Computed values

According to r2SCAN+rVV10, P42/nmc-phase HfO2 whose cation sites are 6.25% La and whose O sites are 1.56% vacant, the vacancies compensating the dopant (in-plane cell vectors of the polar phase's (111) plane scaled by +3% biaxial strain, own orientation of lowest energy, one special quasi-random Hf30La2O63 cell) (remark: the tetragonal cell is distorted, and is tetragonal only on average) has a CN_eff(La) of 7.6, an average bond distance of La to its bonded neighbors of 2.434 angstrom, a CN_eff(Hf) of 6.4, an average bond distance of Hf to its bonded neighbors of 2.126 angstrom, a CN_eff(O) of 3.2 and an average bond distance of O to its bonded neighbors of 2.136 angstrom.
According to HSE06 ΔSCF on r2SCAN+rVV10 geometries, a Cl atom (bonded to Si of the surface) of reacted ZrCl4 (split into Cl3Zr (on Si) and Cl (on Si)) on clean Si(111) 2×2, adatom/rest-atom reconstructed (surface coverage 0.65 nm⁻²) (remark: its lab check passed, but had no case like this; the real surface's full reconstruction is left out; other products may be lower) has a Cl 2p3/2 core ionization energy (relative to the vacuum level of the surface with no adsorbate, calibrated using one experimental peak) of 203.85 eV.
At the harmonic transition-state theory on RPBE//rev-vdW-DF2 level, MoCl5* → MoCl4* + Cl* on Mo(321) precovered with 16.2 B/nm² (cell cross-section 1.11 nm^2) (remark: the search may have missed a lower arrangement of the layer; may be too fast, as any rise to the separated fragments isn't counted) shows a common logarithm of the reaction probability per molecule striking the surface from the gas at 300 °C of 0.0.
According to optB88-vdW//rev-vdW-DF2, Al(CH3)2/Al3Sc(111) (Al/Sc termination, acac precoverage 2.5 × 10¹⁴ cm⁻²) (2.03 nm² cell, acac: acetylacetonate) (remark: the same calculation in rev-vdW-DF2 missed its lab check on clean surfaces; the clean surface's cell may differ in width; it binds differently on the clean surface) has a ΔΔE_ads vs. clean surface (positive = weaker binding) of -0.40 eV.
According to DD-r2SCAN, the Sc_{Zr} defect in monoclinic ZrO2 (P21/c) (M_tot = 2 μ_B at q = +1, M_tot = 1 μ_B at q = 0, metastable state at q = 0) (remark: the same atoms are lower as another defect; the carrier changes its orbital on the way; the host also self-traps holes; from an extrapolated curve; such barriers missed their lab check, and real ones can be far lower) has a classical hole capture barrier at charge 0 from the configuration coordinate diagram of 0.02 eV and a Marcus barrier for valence-band hole capture by the 0 charge state of 0.03 eV.
At the DFT-r2SCAN level, an O atom (bonded to 2 Ga and 1 Zn; 3.08 Å from the defect) at interstitial H (charge +1; as a hydroxyl; nearest metals Zn at 2.5 Å, Zn at 2.6 Å, Ga at 3.3 Å, Zn at 3.4 Å and In at 3.4 Å) in amorphous InGaZnO4 with a low mass density of 5.24 g cm⁻³ (remark: not checked against measurements; a learned potential made the glass; includes a lasting rearrangement of the glass; without the cell's charged background, about 0.2 eV higher per unit of positive charge; with the core hole its sign may differ) shows an O 1s XPS binding energy shift (initial-state approximation) referenced to the mean of all O sites in the defect-free film of 0.26 eV and an initial-state O 1s core-level shift (CLS) from the same atom's binding energy in the pristine structure of -0.07 eV.
At the PBE0-D3(BJ)/SMD//B3LYP-D4 level, the In(OH)2(H2O)-OSn(OH)3 cluster (model of an In-, Ga-, Zn- or Sn-based oxide such as IGZO or ITO) undergoing In-O bond cleavage by HF2⁻ in aqueous solution (explicit solvation by 3 further H2O, 1 mol dm⁻³ etchant, mechanism in which the metal first coordinates the new ligand) (remark: this method missed its lab check; includes the metal's uptake of water; the metal may hold too few waters; forms with a further bridge, which can be much lower, were left out) shows a reactant-complex free energy at 25 °C, referenced to the free reactants of -78.1 kJ mol⁻¹, a Gibbs energy of activation for TS1 measured from the separated reactants (In-F formation and H transfer, 25 °C) of -57.8 kJ mol⁻¹, a Gibbs free energy of the first intermediate (bond intact, new non-water ligand on the metal) relative to the separated reactants at 25 °C of -98.6 kJ mol⁻¹, a ΔG‡_TS2 vs. infinitely separated reactants, In-F formation with In-O scission, 25 °C of -61.7 kJ mol⁻¹, a relative free energy of the bond-intact second intermediate bearing a new non-aqua ligand on the metal (25 °C, sum of isolated reactants set to zero) of -121.7 kJ mol⁻¹ and a Gibbs energy ΔG of the In–O bond-breaking transition state TS3 at 25 °C referenced to infinitely separated reactants of -73.5 kJ mol⁻¹.
At the DFT-r2SCAN level, an O atom (bonded to 3 In at 2.02 to 2.16 Å) in amorphous In-Zn-O with In:Zn = 5:1 (non-defective cell, melt-quench realization 7) (remark: such values missed their lab check; a learned potential made the glass) shows a ¹⁷O QCC (C_Q) of 5.11 MHz and a quadrupole asymmetry parameter η of 0.28.
At the binary-encounter-Bethe (BEB) theory on Hartree-Fock orbitals with an ωB97M-V threshold level, gaseous InMe2(GeH3) (name: (germyl)dimethylindium) (remark: this method missed its lab check) shows a σ_max (total electron-impact ionization) of 14.9 Å².
According to ωB97X-D3(BJ), the gas-phase ligand exchange MoO2(acac)2 + SiH2I2 → MoO2(acac)I + SiH2IOC(CH3)(CHC(CH3)(O)) (acac: acetylacetonate) has an entropy of the singlet transition state relative to the separated reactants at 298 K and 1 bar of -209.2 J/(mol K) and a zero-point vibrational energy contribution to the enthalpy of activation from separated reactants along the singlet path of 6.0 kJ mol⁻¹.
According to HSE06+D3(BJ)//r2SCAN+rVV10, a supported W4 cluster on SiO2(101) in the α-cristobalite phase, terminated with 4.9 Si-H groups/nm² (minimum-energy configuration found, non-reacted with the surface) (remark: the same calculation in r2SCAN+rVV10 missed its lab check; rests on an intact structure that is metastable against reacting with the surface) has an island binding energy per atom with respect to well-separated adatoms (> 0 if bound) of 2.92 eV, an energy released per atom on forming the adsorbed cluster from free gas-phase atoms (positive if exothermic) of 3.44 eV and a dissociation energy into adsorbed 2-atom and 2-atom clusters of 4.91 eV.
At the DD-RSH-CAM level, the Sc_{Cd} defect in cubic Mg3CdTe4 (P-43m) (atomically ordered alloy) (remark: this method missed its lab check on levels) shows a PL band width W(300 K) for hole capture by the 0 state of 0.33 eV.
At the r2SCAN+rVV10 level, an N atom (bonded to 2 C and Hf, and to Hf of the surface) of intact adsorbed Hf(NEtMe)4 on hydroxylated m-HfO2(-111) with 2.3 terminal OH, 2.3 bridging OH and 2.3 H2O per nm² (surface coverage 0.76 nm⁻²) (remark: at best metastable, as a reacted form is lower; a bond of the surface opens) shows a min. N-C bond distance of 1.48 angstrom, a N-C bond length (max) of 1.50 angstrom, an internuclear distance of the nitrogen-hafnium bond of 2.27 angstrom, an adsorbate–substrate bond distance d(N–Hf) of 2.48 angstrom and a height h above the top non-H atom of the adsorbate-free slab of 0.6 angstrom.
According to DFT-r2SCAN, Ta occupying Ru sites at the coincidence-lattice interface of RuAl(110) against Ti-terminated TiN(111) (solute on the most open Ru site, one per 1.64 nm², 13:21 cell match, 11.3° rotation, TiN strain 1.7% and -1.2%) (remark: not checked against measurements; an idealized interface, with no sites tried inside the TiN) has a segregation energy relative to a substitutional site in bulk RuAl (negative = favorable segregation) of 0.58 eV.
At the TASK on r2SCAN+rVV10 geometries level, a ferroelectric Pca2_1 ZrO2(111) film sandwiched between Ru(0001) electrodes under short-circuit conditions (6 cation planes thick, hcp Ru strained to fit the film, abrupt single-domain model, polarization counted from cubic fluorite, with 1 O removed for each outermost cation at its top interface, polarized toward the top interface) (remark: the same calculation in HSE06 missed its lab check) shows an electron SBH at the interface on the tail side of the polarization vector of 1.83 eV, an electron injection barrier at the electrode to which the polarization points of 1.40 eV, a Schottky barrier for holes Φ_Bp (P away from the contact) of 3.24 eV and a p-type SBH (polarization into the interface) of 3.68 eV.
According to binary-encounter-Bethe (BEB) theory on G0W0 levels//ωB97X-D3(BJ), gaseous MgH(OiPr) (name: hydrido(isopropoxo)magnesium) (remark: not checked against measurements) has an incident electron energy at maximum ionization cross section of 70 eV.
According to r2SCAN+rVV10, a 4-layer stack of GaSe in AbbA CaaC BccB CbbC stacking (sites lettered from the bottom, anions in capitals) (remark: not checked against measurements) has a binding energy per pair of adjacent layers of 15.02 meV Å⁻², a potential step (top vacuum minus bottom vacuum) of 35.3 mV and an OOP 2D polarization (positive when pointing up) of 0.313 pC/m.
According to rev-vdW-DF2//r2SCAN+rVV10, the reaction Zr(PEt3)2* + 4 F* → ZrF4(PEt3)2(g) at the added Zr atom (originally bonded to 6 F) on β-ZrF4(100) + 1 ZrF4 unit (1.54 nm^2 surface supercell) (remark: not checked against measurements; a state may be metastable; crowded by its periodic images) has a desorption energy of the etching product of 2.30 eV.
At the DFT-r2SCAN level, La_{Zr}-Ta_{Hf} in HfZrO4 (Pc) (polar orthorhombic phase, Hf and Zr in alternate (001) planes, charge 0, atom: Ta with 7 O at 1.93 to 2.30 Å, part of the defect) shows a QTAIM atomic charge of Ta in the ground state of 2.92 e.
According to LAK on r2SCAN geometries, a Zn atom (neighbours O at 1.95, 1.97 and 2.02 Å; nearest metal Zn at 2.59 Å; 1.95 Å from the defect) with the most spin in its sphere at an O vacancy holding one H (charge 0; as H on metal; the missing O was bonded to 1 Ga and 3 Zn; nearest metals Zn at 1.7 Å, Zn at 2.0 Å, Zn at 2.1 Å, Ga at 2.2 Å and Zn at 3.3 Å) in amorphous Ga-Zn-O with Ga:Zn = 1:2 (remark: a learned potential made the glass; this form is never the stable one in HSE06) has a site-projected s spin magnetisation (PAW sphere) of 0.072 electrons, a p contribution to the atom's net spin in its projector augmented-wave (PAW) sphere of 0.063 electrons and an atomic d spin population ρ_d within the PAW radius of -0.003 electrons.
According to harmonic transition-state theory on optB88-vdW//rev-vdW-DF2, SiBrCl2* → SiBrCl* + Cl* on the Mo/Si-terminated (110) surface of tetragonal MoSi2 (remark: the same calculation in rev-vdW-DF2 missed its lab check on barriers) has a log10(k_1/s⁻¹), forward step, T = 200 °C of 11.5, a log10(k_1/s⁻¹), forward step, T = 300 °C of 11.8, a log10(k_1/s⁻¹), forward step, T = 400 °C of 11.9 and a log10 of the reverse rate coefficient in s⁻¹ per surface site at 300 °C, for unit coverages of the reacting species of 10.5.
At the LAK ΔSCF on r2SCAN geometries level, an O atom (of a hydroxyl; neighbours In at 2.19 Å (which has 6 O), In at 2.20 Å (4 O); H at 0.992 Å; 0.99 Å from the defect) at interstitial H (charge -1; as a hydroxyl; nearest metals In at 2.7 Å, In at 2.8 Å, In at 2.8 Å, In at 3.0 Å and In at 3.0 Å) in non-crystalline In–Ga–Zn oxide with [In]:[Ga]:[Zn] = 10:1:1 (remark: a learned potential made the glass; metals trap two of the electrons, and in HSE06 such forms are almost never as stable as charge +1; includes a lasting rearrangement of the glass; without the cell's charged background, about 0.2 eV higher per unit of positive charge) shows a ΔBE(O 1s) relative to the O mean in the defect-free film of 0.65 eV.
At the LAK on r2SCAN geometries level, hexagonal GaN (P63mc) in which Sn substitutes for 1.39% of the N (dopant concentration 6.1×10²⁰ cm⁻³) (neutral dopants on a regular lattice, r2SCAN cell of the dopant-free crystal, SOC off) (remark: not checked against measurements) shows a doping-induced shift of the lowest level of the split valence band edge (majority spin) of -0.057 eV, a weight of the valence band maximum (VBM) state in its lowest split level, majority spin of 82 %, a doping-induced shift of the second-lowest level of the split valence band edge (majority spin) of 1.219 eV and a 2nd-lowest E_v sublevel spectral weight (majority spin) of 8 %.
According to DFT-HSE06, Hf0.25Zr0.75O2:Mg (3.12 cat%) in the monoclinic P21/c phase with compensating V_O on 1.56% of sites (relaxed lattice parameters and positions (zero stress), one Zr24Hf7MgO63 SQS, no configurational averaging) has a mean static dielectric constant at fixed strain of 18.5, a smallest principal static relative permittivity, strain-clamped of 15.7, an intermediate principal clamped static permittivity ε^S of 19.2 and a largest principal low-frequency dielectric constant, clamped (fixed strain) of 20.6.
According to LAK on r2SCAN geometries, a Ga atom (bonded to 4 O; 3.80 Å from the defect) at interstitial H (charge -1; as H on metal; nearest metals Ga at 1.5 Å, Ga at 2.6 Å, Ga at 3.4 Å, Ga at 3.4 Å and Ga at 3.5 Å) in amorphous Ga2O3 (a-Ga2O3) (remark: such values missed their lab check; a learned potential made the glass; usually not the lowest form at this charge) has a NQCC C_Q for Ga-71 of 10.5 MHz.
At the DFT-HSE06 level, missing O atom near the interface of amorphous HfO2 with amorphous Al2O3 (0.9 Å deep in the a-Al2O3 layer measured from interface 1, bonded to 2 Al and 1 Hf) (remark: one site in one model) shows a total spin magnetization in charge state 0 of 0.00 μB and a shortest Al···Al separation across the vacancy, charge state 0 of 3.24 angstrom.
At the ωB97M-V/SMD//B3LYP-D4 level, aqueous-phase acidic Si–Cl hydrolysis with H3O⁺ in a Si(SiH3)3–Cl cluster representing silicon after halogen etching (1 additional explicit water molecule(s), etchant 1 mol/L, direct mechanism without adduct) (remark: this method missed its lab check; rough, as its top isn't a saddle; with so few waters the barrier may be far off) shows a Δ‡G at 25 °C (greatest increase from the reactants or any preceding local minimum) of 116.0 kJ mol⁻¹, a log₁₀(k_TST/s⁻¹) per bond (25 °C, [etchant] = 1 M) of -7.5 and an Eyring log(k_2/M⁻¹ s⁻¹) per bond at 25 °C and infinite dilution of -7.5.
At the r2SCAN on HSE06 geometries level, the Ta_{i} defect in cubic GaAs (charge +1, spin 1, about C3v symmetry, nucleus: As with 4 Ga at 2.45 to 2.59 Å and 1 Ta at 2.89 Å, 2.89 Å from the atom with the most spin, mean of 3 alike) (remark: the isotropic part lacks core polarization; in a test radical the isotropic part was over 25% off the all-electron value) shows an isotropic part of the ⁷⁵As hyperfine interaction of -9.09 MHz and a b(⁷⁵As) (anisotropic hf term, A∥ = a + 2b) of 8.00 MHz.
According to HSE06 on r2SCAN geometries, an O atom (bonded to 2 Ga and 2 Zn at 1.91 to 2.08 Å) in amorphous Ga-Zn-O with Ga:Zn = 2:1 (non-defective cell, melt-quench realization 5) (remark: such values missed their lab check; a learned potential made the glass; the sign means little, as η is near 1) has a ¹⁷O QCC (C_Q) of 2.01 MHz.
According to r2SCAN with HSE06 band edges, Cd on W's site in WO3 (P21/c) (remark: a charge may not be stable; the host's gap is unsure; the carriers probably lie mostly on the host's atoms) has a transition level ε(+2/+1) measured from the VBM of 1.25 eV, a transition level ε(+2/+1) measured down from the CBM of 1.86 eV, a transition level ε(+1/0) measured from the VBM of 1.34 eV and a transition level ε(+1/0) measured down from the CBM of 1.76 eV.
According to PBEsol on HSE06 geometries, Cr on Mg's site in MgO (Fm-3m) (charge 0, spin 2, about D4h symmetry, nucleus: O with 5 Mg at 2.05 to 2.11 Å and 1 Cr at 2.17 Å, 2.17 Å from the atom with the most spin, mean of 4 alike) has a Fermi contact hyperfine coupling a_iso of ¹⁷O of -9.93 MHz, a uniaxial hyperfine constant b of the oxygen-17 nucleus (A∥ = a + 2b) of -0.45 MHz, a ¹⁷O NQCC of -0.48 MHz and a Voronoi spin population of the atom of 0.066 electrons.
At the rev-vdW-DF2 level, the reaction BHF2* → BF2* + H* on Rh(100) (remark: this method missed its lab check; no saddle was found on the path) shows a forward barrier on the proposed reaction coordinate, measured from the adsorbed reactant of 0.00 eV and a peak energy of the proposed reaction pathway with respect to the gaseous reactant of -0.10 eV.